{"compound": "AlC4Nb6", "space_group": "Cmcm, orthorhombic", "method": "DFT-r2SCAN", "r2SCAN plasma frequency [eV]": 3.00, "electrical resistivity of a square nanowire 8 nm wide at room temperature (r2SCAN) [μΩ-cm]": 63.1, "phonon contribution to the resistivity at 77 K (Ziman formula, r2SCAN meta-GGA) [μΩ-cm]": 5.98, "τ_Drude (300 K, r2SCAN) [fs]": 9.7, "phonon-limited temperature coefficient of resistivity α (300 K) [% per K]": 0.421, "ρ_max/ρ_min over crystal directions in r2SCAN": 1.47}
{"compound": "AlO3Sc", "space_group": "R-3, rhombohedral", "method": "DFT-r2SCAN", "remark": "without LO-TO splitting", "highest optical phonon frequency at Γ [cm-1]": 711}
{"compound": "ordered AgGa0.5Al0.5Te2", "space_group": "I-4, tetragonal", "method": "r²SCAN+rVV10", "total magnetic moment per atom [μB/atom]": 0.0}
{"compound": "HfSb2ScTi2", "space_group": "I4mm, tetragonal", "method": "DFT-r2SCAN", "site magnetic moment (max.) [μB]": 0.76, "saturation magnetic polarisation J_s [T]": 0.00, "abs((N_↑ − N_↓)/(N_↑ + N_↓)) at E_F [%]": 0.00, "energy gain of the FM state over the most stable alternative spin configuration [meV per magnetic atom]": -16}
{"compound": "Ba3Pb5Pd6", "space_group": "Immm, orthorhombic", "method": "DFT-r2SCAN", "crystal density [g cm⁻³]": 9.76, "energy relative to the most stable decomposition products [meV per atom]": 45, "cohesive energy [eV/atom]": 3.77, "DOS at E_F [per eV per atom]": 0.56}
{"compound": "AuGaSr", "space_group": "Imm2, orthorhombic", "method": "the bands' velocities (r²SCAN, with PBEsol's spin-orbit correction)", "r2SCAN plasma frequency [eV]": 3.54}
{"compound": "Cr2GaC", "space_group": "P63/mmc", "system": "(10-10) surface", "method": "DFT-r2SCAN", "surface formation energy [J m-2]": 1.9}
{"compound": "Zr2FeGe2", "space_group": "C2/m", "method": "DFT-r2SCAN", "modulus of rigidity (G) [GPa]": 80, "Young's modulus of elasticity [GPa]": 200}